compound & case & theory & remark & result \\
\hline
Cu(100) (clean surface) & surface Cu atom (bonded to 8 Cu, and to Si of the adsorbate; level with the adsorbate-free surface's top heavy atom) beside reacted trisilylamine (split into H8NSi3 (on Cu) and H (on Cu)), surface coverage 0.99 nm⁻² & r²SCAN ΔSCF on r²SCAN+rVV10 geometries & its lab check passed, but had no case like this; other products may be lower & Cu 2p3/2 binding energy (referenced to the Fermi level, calibrated to one measured line) 932.73 eV; Cu 2p3/2 relative binding energy (substrate line set to zero) -0.07 eV; Cu 2p3/2 core-level shift excluding final-state screening, relative to the same line of the substrate -0.26 eV; final-state contribution to the Cu 2p3/2 core-level shift relative to the substrate peak 0.19 eV \\
Cu$_{2}$O(111) (clean surface) & surface Cu atom (bonded to O, and to Cl of the adsorbate; 0.7 Å below the adsorbate-free surface's top heavy atom) beside reacted SiMe3Cl (split into C3H9Si (on Cu and O) and Cl (on Cu)), surface coverage 0.81 nm⁻² & PBEsol ΔSCF on r²SCAN+rVV10 geometries & its lab check passed, but had no case like this; another termination may be more stable; the surface is metastable, as it has a lower form; includes a rearrangement of the slab; its calibration, in a metal, may not carry over; other products may be lower; less sure for a transition metal in a compound & Cu 2p3/2 core ionization energy (relative to the vacuum level of the surface with no adsorbate, calibrated using one experimental peak) 937.66 eV \\